First-principles data

compound  space group  functional  result
Heusler Co2ZrSn  -  r2SCAN  imaginary part of the interband dielectric function at 0.5 eV 8.3; imaginary part of the interband dielectric function at 0.75 eV 7.1; imaginary part of the interband dielectric function at 1 eV 9.0; imaginary part of the interband dielectric function at 1.25 eV 9.0; imaginary part of the interband dielectric function at 1.5 eV 8.2; imaginary part of the interband dielectric function at 2 eV 22
Ti4Ta2Mo  P-1, no. 2  r2SCAN  imaginary part of the interband dielectric function at 0.5 eV 123; imaginary part of the interband dielectric function at 0.75 eV 69; imaginary part of the interband dielectric function at 1 eV 49; imaginary part of the interband dielectric function at 1.25 eV 35; imaginary part of the interband dielectric function at 1.5 eV 28; imaginary part of the interband dielectric function at 2 eV 20
Sr2MgAu3Sb4  P-4m2, no. 115  r2SCAN+rVV10  imaginary part of the interband dielectric function at 0.5 eV 20; imaginary part of the interband dielectric function at 0.75 eV 9.2; imaginary part of the interband dielectric function at 1 eV 7.6; imaginary part of the interband dielectric function at 1.25 eV 7.1; imaginary part of the interband dielectric function at 1.5 eV 9.0; imaginary part of the interband dielectric function at 2 eV 15
La6Zn23Ge  Fm-3m, no. 225  r2SCAN  imaginary part of the interband dielectric function at 0.5 eV 84; imaginary part of the interband dielectric function at 0.75 eV 55; imaginary part of the interband dielectric function at 1 eV 47; imaginary part of the interband dielectric function at 1.25 eV 41; imaginary part of the interband dielectric function at 1.5 eV 33; imaginary part of the interband dielectric function at 2 eV 30
HfZr8  P6/mmm, no. 191  r2SCAN  imaginary part of the interband dielectric function at 0.5 eV 63; imaginary part of the interband dielectric function at 0.75 eV 48; imaginary part of the interband dielectric function at 1 eV 38; imaginary part of the interband dielectric function at 1.25 eV 34; imaginary part of the interband dielectric function at 1.5 eV 28; imaginary part of the interband dielectric function at 2 eV 24
V3GeN  Cmcm  r2SCAN  imaginary part of the interband dielectric function at 0.5 eV 71; imaginary part of the interband dielectric function at 0.75 eV 50; imaginary part of the interband dielectric function at 1 eV 40; imaginary part of the interband dielectric function at 1.25 eV 37; imaginary part of the interband dielectric function at 1.5 eV 32; imaginary part of the interband dielectric function at 2 eV 24
Ba3Pd4Sb4  Pmmm, no. 47  r2SCAN+rVV10  imaginary part of the interband dielectric function at 3 eV 9.2; imaginary part of the interband dielectric function at 5 eV 6.7
LaMg3Pt2  Immm, no. 71  r2SCAN  imaginary part of the interband dielectric function at 0.5 eV 94; imaginary part of the interband dielectric function at 0.75 eV 71; imaginary part of the interband dielectric function at 1 eV 45; imaginary part of the interband dielectric function at 1.25 eV 30; imaginary part of the interband dielectric function at 1.5 eV 20; imaginary part of the interband dielectric function at 2 eV 12
simple cubic barium bismuthate  -  r2SCAN  imaginary part of the interband dielectric function at 3 eV 1.8; imaginary part of the interband dielectric function at 5 eV 2.6
VNi4Zn  C2/m  r2SCAN  imaginary part of the interband dielectric function at 3 eV 13; imaginary part of the interband dielectric function at 5 eV 7.3
ScMg2In  Amm2, no. 38  r2SCAN  imaginary part of the interband dielectric function at 0.5 eV 49; imaginary part of the interband dielectric function at 0.75 eV 38; imaginary part of the interband dielectric function at 1 eV 37; imaginary part of the interband dielectric function at 1.25 eV 32; imaginary part of the interband dielectric function at 1.5 eV 26; imaginary part of the interband dielectric function at 2 eV 20
Ca2Au15In2  R-3m, no. 166  r2SCAN  imaginary part of the interband dielectric function at 3 eV 8.8; imaginary part of the interband dielectric function at 5 eV 4.6
LaAgAl2Si  Imm2, no. 44  r2SCAN  imaginary part of the interband dielectric function at 0.5 eV 71; imaginary part of the interband dielectric function at 0.75 eV 50; imaginary part of the interband dielectric function at 1 eV 31; imaginary part of the interband dielectric function at 1.25 eV 29; imaginary part of the interband dielectric function at 1.5 eV 28; imaginary part of the interband dielectric function at 2 eV 17
Ca3PdCu8  R3m  r2SCAN  imaginary part of the interband dielectric function at 0.5 eV 100; imaginary part of the interband dielectric function at 0.75 eV 60; imaginary part of the interband dielectric function at 1 eV 45; imaginary part of the interband dielectric function at 1.25 eV 23; imaginary part of the interband dielectric function at 1.5 eV 15; imaginary part of the interband dielectric function at 2 eV 11
BaMg2NiGa  P4/mmm, no. 123  r2SCAN  imaginary part of the interband dielectric function at 3 eV 14; imaginary part of the interband dielectric function at 5 eV 4.4
Ca3NiAu  C2/m, no. 12  r2SCAN  imaginary part of the interband dielectric function at 0.5 eV 73; imaginary part of the interband dielectric function at 0.75 eV 46; imaginary part of the interband dielectric function at 1 eV 33; imaginary part of the interband dielectric function at 1.25 eV 22; imaginary part of the interband dielectric function at 1.5 eV 16; imaginary part of the interband dielectric function at 2 eV 8.9
PdUSe3  Pnma, no. 62  r2SCAN  imaginary part of the interband dielectric function at 3 eV 9.8; imaginary part of the interband dielectric function at 5 eV 8.4
Ni12GaB5  Immm, no. 71  r2SCAN  imaginary part of the interband dielectric function at 0.5 eV 117; imaginary part of the interband dielectric function at 0.75 eV 84; imaginary part of the interband dielectric function at 1 eV 49; imaginary part of the interband dielectric function at 1.25 eV 33; imaginary part of the interband dielectric function at 1.5 eV 28; imaginary part of the interband dielectric function at 2 eV 21
CaMg2Au4Zn  R-3m  r2SCAN  imaginary part of the interband dielectric function at 3 eV 7.9; imaginary part of the interband dielectric function at 5 eV 3.2
YbB12 (ytterbium dodecaboride)  Fm-3m, no. 225  r2SCAN  imaginary part of the interband dielectric function at 0.5 eV 53; imaginary part of the interband dielectric function at 0.75 eV 30; imaginary part of the interband dielectric function at 1 eV 17; imaginary part of the interband dielectric function at 1.25 eV 11; imaginary part of the interband dielectric function at 1.5 eV 10; imaginary part of the interband dielectric function at 2 eV 9.8
La2NiPdP2  P-6m2  r2SCAN  imaginary part of the interband dielectric function at 0.5 eV 10; imaginary part of the interband dielectric function at 0.75 eV 3.7; imaginary part of the interband dielectric function at 1 eV 7.4; imaginary part of the interband dielectric function at 1.25 eV 23; imaginary part of the interband dielectric function at 1.5 eV 19; imaginary part of the interband dielectric function at 2 eV 13
WMoRhPt  Pmmm, no. 47  r2SCAN  imaginary part of the interband dielectric function at 0.5 eV 44; imaginary part of the interband dielectric function at 0.75 eV 38; imaginary part of the interband dielectric function at 1 eV 35; imaginary part of the interband dielectric function at 1.25 eV 40; imaginary part of the interband dielectric function at 1.5 eV 45; imaginary part of the interband dielectric function at 2 eV 36
La3Pd2Ge7  P2/m, no. 10  r2SCAN  imaginary part of the interband dielectric function at 3 eV 15; imaginary part of the interband dielectric function at 5 eV 7.8
TiCu4Al  Cmmm, no. 65  r2SCAN  imaginary part of the interband dielectric function at 3 eV 20; imaginary part of the interband dielectric function at 5 eV 9.1